Simulation summary

formula  symmetry  system  theory  remark  result
free-standing HfO2 slab (parent phase: polar orthorhombic Pca21, orientation: (011), cation layers: 8)  -  polar axis ∥ c, double-sided HCl adsorption at 3 per 37 Å² per face  r²SCAN on r²SCAN+rVV10 geometries  not checked against measurements; includes the effect of the field from its faces' net charge; it may have no barrier to the lower form; only metastable  surface excess energy per unit area relative to the parent crystal and gaseous HCl at 0 K, averaged over both sides 0.074 J/m^2; energy with respect to the bulk monoclinic (P21/c) phase and isolated HCl at 0 K 83.3 meV per cation
2H-WS2  P63/mmc, hexagonal  W-site Si (Si_W)  hybrid DFT (HSE06)  -  (0/−1) CTL above the VBM 0.36 eV; (0/−1) CTL below the CBM 1.23 eV; (−1/−2) CTL above the VBM 0.85 eV; (−1/−2) CTL below the CBM 0.74 eV
gas-phase dissociation TiCl(OMe)2 → Ti(OMe)2 + Cl  -  -  B2GP-PLYP-D3(BJ)//ωB97X-D3(BJ)  not checked against measurements  bond dissociation energy at 0 K 4.90 eV
acetylacetone (enol) adsorbed on hydroxylated α-Al2O3(0001), with 15.3 bridging OH per nm²  -  coverage 0.73 per nm², intact  RPA@PBEsol//r²SCAN+rVV10  not checked against measurements  energy of adsorption, negative when adsorption is favorable -0.57 eV
gas-phase reaction Zn(OiPr)2 + H2S → Zn(OiPr)(SH) + iPrOH  -  -  r²SCAN-D4//PBE0-D3(BJ)  not checked against measurements; the reactants first form a complex; the barrier from the reactants' complex may be much higher  apparent enthalpy barrier of the single step at 298 K, relative to infinitely separated reactants -28.1 kJ mol⁻¹
amorphous In-Ga-Zn-O (In:Ga:Zn = 3:1:2)  -  O atom (bonded to 4 In; 3.04 Å from the defect) at an O vacancy (charge 0; the missing O was bonded to 3 In and 1 Zn; nearest metals Zn at 1.6 Å, In at 1.9 Å, In at 2.5 Å, In at 2.9 Å and In at 3.1 Å)  LAK on r²SCAN geometries  such values missed their lab check; a learned potential made the glass; it may ionize in a larger cell  ¹⁷O C_Q -3.11 MHz
CsHg2  Imma  r2SCAN structure, axes a < b < c  DFT (r2SCAN)  -  Sharvin conductance per unit area through the (001) plane 0.229 ×10¹⁵ S/m²; Sharvin conductance per unit area through the (100) plane 0.294 ×10¹⁵ S/m²; Sharvin conductance per unit area through the (010) plane 0.244 ×10¹⁵ S/m²; Sharvin conductance per unit area through the (110) plane 0.282 ×10¹⁵ S/m²; Sharvin conductance per unit area through the (101) plane 0.265 ×10¹⁵ S/m²; Sharvin conductance per unit area through the (011) plane 0.238 ×10¹⁵ S/m²
pristine RuAl (110) facet  -  C atom (bonded to 2 H and 2 C) of intact adsorbed CpH, adsorbed at a surface density of 1.00 × 10¹⁴ per cm²  PBEsol ΔSCF on r²SCAN+rVV10 geometries  not checked against measurements  core-level C 1s binding-energy shift (relative to C bonded to 2 H and 2 C in gaseous CpH, after adding the adsorbate-free surface's work function) -1.81 eV
adsorbed CH3CH(CH3)CH(CH3)CH3 on Ru(0001)  -  -  detailed balance with unit sticking on optB88-vdW//rev-vdW-DF2  the same calculation in rev-vdW-DF2 missed its lab check on binding energies  desorption rate constant at 200 °C, log10(k/s⁻¹) 7.4; desorption rate constant at 300 °C, log10(k/s⁻¹) 8.9; desorption rate constant at 400 °C, log10(k/s⁻¹) 9.9
β-Si3N4  -  B-B pair (B_Si–B_Si), charge -1, spin 1/2, about Cs symmetry, nucleus: N with 3 Si at 1.72 to 1.73 Å, 2.83 Å from the atom with the most spin, mean of 2 alike  hybrid DFT (HSE06)  -  ¹⁴N Fermi contact hyperfine constant 3.79 MHz; b(¹⁴N) in A∥ = a + 2b 3.10 MHz; ¹⁴N nuclear quadrupole coupling constant -1.85 MHz; EFG asymmetry parameter η 0.07; net spin within the atom's Voronoi cell 0.051 electrons; spin-up minus spin-down s occupation in the atom's PAW sphere 0.002 electrons
amorphous TiO2 with 4.1 OH/nm²  -  tetrakis(dimethylamido)titanium adsorbed on a full inhibitor layer of bis(dimethylamino)dimethylsilane (bound by SiMe2(NMe2)2 + H* → SiC4H12N* + C2H7N; 2.0 per nm²), less one molecule per cell,, 1.46 nm² surface unit cell  optB88-vdW//r²SCAN+rVV10  not checked against measurements; one patch of a glass that a learned potential made  molecular E_ads, negative for exothermic adsorption -1.72 eV
pristine Rh(111)  -  C atom (in CH3; bonded to 3 H, and to 2 Rh of the surface) of reacted GaMe3 (split into CH3Ga (on Rh) and 2 × CH3 (on Rh)), adsorbed at a surface density of 1.01 × 10¹⁴ per cm²  PBEsol ΔSCF on r²SCAN+rVV10 geometries  not checked against measurements; other products may be lower  shift in carbon 1s binding energy from that of carbon bonded to 3 H and Ga in trimethylgallium vapour, on adding the work function of the surface without the adsorbate -0.49 eV
PhSH adsorbed on Si(100)-(2×1), with one H on each dimer atom  -  molecular adsorption, coverage 0.85 nm⁻²  r²SCAN+rVV10  -  min. nonbonded d(S···H), S in adsorbate, H in surface 2.82 angstrom
reaction Cu(cyclo[CCHCHCHCH])* → Cu* + cyclo[CCHCHCHCH]* on Al-terminated θ-CuAl2(001)  -  -  rev-vdW-DF2  this method puts whole depositions too far uphill; the surface itself rearranges  ΔEr (each adsorbed species calculated separately) -0.02 eV
[PbCl(OH)(H2O)2] dissolved in water  -  disphenoidal geometry, multiplicity 1  ωB97M-V/SMD//B3LYP-D4 with no outer waters  -  E(HOMO) -9.327 eV; lowest virtual orbital energy εL (possibly a diffuse state) 0.708 eV; continuum solvation energy -154.9 kJ mol⁻¹; total dipole μ_tot 10.52 D
interstitial hydrogen in amorphous indium gallium oxide (In:Ga = 2:1)  -  site mean  HSE06 + transition-state theory with r²SCAN prefactors  a learned potential made the glass; not checked against measurements  log₁₀ Γ (Γ in s⁻¹), minimum-barrier O-to-O proton hop, charge +1, T = 100 °C 4.3; log₁₀ Γ (Γ in s⁻¹), minimum-barrier O-to-O proton hop, charge +1, T = 250 °C 6.8; log₁₀ Γ (Γ in s⁻¹), minimum-barrier O-to-O proton hop, charge +1, T = 400 °C 8.2
otherwise clean Si(001)-2×1 with one Ge atom at the nearest like top-layer site not bonded to the site  -  reaction PH2* → PH* + H* (decomposition of an adsorbed fragment; the group's H moves to a surface Si atom that is two bonds from its site, and its P atom bonds to a surface Ge atom that is two bonds from its site) at the two atoms of one dimer (Si-PH2 and Si-H), surface cell area 2.36 nm²  HSE06-D3(BJ)//r²SCAN+rVV10  not checked against measurements; a bare dimer is flat rather than buckled in some state  reaction energy for forming the product at the most favourable site found -0.54 eV
amorphous InGaZnO4 of low density (5.24 g/cm³)  -  O atom (bonded to 2 In, 1 Ga and 1 Zn; 2.92 Å from the defect) at an O vacancy holding two H (charge 0; as two H on metals; the missing O was bonded to 2 Ga and 1 Zn; nearest metals Ga at 1.9 Å, Zn at 2.1 Å, Ga at 2.2 Å, In at 3.4 Å and Ga at 3.7 Å)  DFT (r2SCAN)  such values missed their lab check; a learned potential made the glass  ¹⁷O C_Q 2.40 MHz; EFG asymmetry parameter η 0.62
AlN  P63mc  ordered alloy with Sn on 1 of 8 Al sites, wurtzite structure, neutral Al7SnN8 cell of symmetry P3m1  RPBE  -  mean a-axis lattice parameter in terms of the host cell 3.207 angstrom; average c-axis length normalized to the host unit cell 5.210 angstrom
hexagonal GaN  P63mc, hexagonal  interstitial Cu at the threading mixed (a+c) dislocation, 1/3⟨11-23⟩ dislocation on (1-100), line parallel to [0001], energetically preferred core among those found, defect–defect distance along the line 10.4 Å  DFT (r2SCAN)  this method missed its lab check in Si; the core shifts or is rebuilt, so it depends on the defects' spacing; may not be converged with the cell's size  defect–dislocation interaction energy at defect charge q = +1, with attraction counted as positive 3.79 eV
diffusion of the Al self-interstitial along the Σ3 (112)[1-10] symmetric tilt grain boundary in CsCl-type RhAl  -  -  DFT (r2SCAN)  not checked against measurements; a path might leave an antisite behind  migration energy along [11-1] 1.03 eV; excess migration barrier over bulk for the easiest direction 0.27 eV; migration barrier in the easiest direction minus the bulk's, plus the segregation energy -2.90 eV
amorphous In-Ga-Zn-O (In:Ga:Zn = 4:2:3)  -  In atom (bonded to 5 O; 3.90 Å from the defect) at an O vacancy holding two H (charge 0; as two H on metals; the missing O was bonded to 3 In and 1 Zn; nearest metals Zn at 2.1 Å, In at 2.2 Å, In at 2.3 Å, In at 2.5 Å and Zn at 3.1 Å)  DFT (r2SCAN)  such values missed their lab check, which had only other elements; a learned potential made the glass  ¹¹⁵In C_Q -128 MHz; EFG asymmetry parameter η 0.42
Al substituting for Cu at the coincidence interface of Al-terminated θ-CuAl2(001) with O-terminated α-quartz SiO2(0001)  -  Γ = 1/1.08 nm⁻² (antisite atoms), 3:5 surface-cell registry, azimuthal rotation 15°, SiO2 strained 3.5% and -0.4%  RPBE  not checked against measurements; an idealized interface, with no sites tried inside the SiO2; the partner has distorted  segregation energy at the most stable site, relative to a substitutional site in bulk CuAl2 (negative = favorable segregation) -0.16 eV
amorphous In-Ga-Zn-O (In:Ga:Zn = 1:3:2)  -  O atom (bonded to 2 In and 1 Ga; to 2 In, 1 Ga and 1 Zn without the defect; 3.18 Å from the defect) at interstitial H (charge -1; as a hydroxyl; nearest metals Ga at 2.5 Å, Zn at 2.5 Å, Ga at 2.6 Å, In at 3.0 Å and Zn at 3.4 Å)  LAK on r²SCAN geometries  such values missed their lab check; a learned potential made the glass; metals trap two of the electrons, and in HSE06 such forms are almost never as stable as charge +1  ¹⁷O C_Q 4.92 MHz
amorphous In-Ga-Zn-O (In:Ga:Zn = 5:1:3)  -  In atom (neighbours O at 2.03, 2.03, 2.09, 2.34 and 2.40 Å; nearest metal Ga at 3.03 Å; 3.08 Å from the defect) at interstitial H (charge +1; as a hydroxyl; nearest metals Zn at 2.4 Å, In at 2.7 Å, In at 2.9 Å, In at 2.9 Å and In at 2.9 Å)  HSE06 on r²SCAN geometries  such values missed their lab check, which had only other elements; a learned potential made the glass; includes a lasting rearrangement of the glass  ¹¹⁵In C_Q 379 MHz; EFG asymmetry parameter η 0.65
bcc W  -  no grain boundaries, completely diffuse surface scattering, orientation average  PBEsol + a Boltzmann size-effect model  not checked against measurements  resistivity of a 5 nm wide square wire at 295 K 20.5 uOhm cm; resistivity of a 10 nm wide square wire at 295 K 12.8 uOhm cm; resistivity of a 20 nm wide square wire at 295 K 8.86 uOhm cm; resistivity of a 50 nm wide square wire at 295 K 6.48 uOhm cm
clean C54-TiSi2(001)  -  MoCl5 adsorbed on a full inhibitor layer of butylphosphonic acid (bound by BuPO3H2 → PC4H10O3* + H*; 3.8 per nm²), 1.57 nm² surface unit cell  r²SCAN+rVV10  not checked against measurements; includes a rearrangement of the surface; the adsorbed precursor is ionized, so this holds only at about one per cell; the slab has a lower form  molecular E_ads, negative for exothermic adsorption -2.04 eV
amorphous In-Ga mixed oxide with a molar In-to-Ga ratio of 1:5  -  O atom (neighbours Ga at 1.86 Å (which has 3 O), Ga at 1.86 Å (4 O), Ga at 2.18 Å (4 O); 2.16 Å from the defect) at an O vacancy (charge +1; the missing O was bonded to 3 Ga; nearest metals Ga at 1.2 Å, Ga at 1.8 Å, Ga at 3.3 Å, Ga at 3.6 Å and Ga at 3.6 Å)  LAK on r²SCAN geometries  not checked against measurements; a learned potential made the glass; this form is never the stable one in HSE06  isotropic hyperfine interaction constant of the ¹⁷O nucleus -223 MHz; smallest-magnitude principal component of the oxygen-17 hyperfine interaction -207 MHz; intermediate-magnitude ¹⁷O A-tensor principal component -207 MHz; ¹⁷O hyperfine tensor eigenvalue of greatest magnitude -255 MHz
CH3C(CH2)CH3 adsorbed on Al/Co-terminated CoAl(110)  -  -  detailed balance with unit sticking on rev-vdW-DF2  this method missed its lab check on binding energies  desorption rate constant at 200 °C, log10(k/s⁻¹) 5.2; desorption rate constant at 300 °C, log10(k/s⁻¹) 7.4; desorption rate constant at 400 °C, log10(k/s⁻¹) 8.9
gaseous Al(acac)2  -  name: bis(acetylacetonato)aluminium  binary-encounter-Bethe (BEB) theory on Hartree-Fock orbitals with an ωB97M-V threshold  not checked against measurements  ⟨σ_ion v⟩ for Maxwellian electrons at kT_e = 2 eV 2.3e-15 m³/s; ⟨σ_ion v⟩ for Maxwellian electrons at kT_e = 3 eV 9.2e-15 m³/s; ⟨σ_ion v⟩ for Maxwellian electrons at kT_e = 5 eV 4.2e-14 m³/s; ⟨σ_ion v⟩ for Maxwellian electrons at kT_e = 10 eV 2e-13 m³/s
amorphous HfO2 on monolayer MoS2  -  mean line of the regular Hf atoms inside the amorphous HfO2 in a stack  r²SCAN ΔSCF on HSE06+D3(BJ) geometries  one small model of the interface  difference of the Hf 4f binding energy from that of gaseous HfF4 (the solid's counted from the valence band maximum of monolayer MoS2, and the gas's from the vacuum level) -10.34 eV
interstitial hydrogen in amorphous gallium zinc oxide (Ga:Zn = 5:1)  -  site mean  HISS  a learned potential made the glass; not checked against measurements  (+1/-1) transition level below the conduction band minimum (only hydride configurations counted for charge -1) 0.09 eV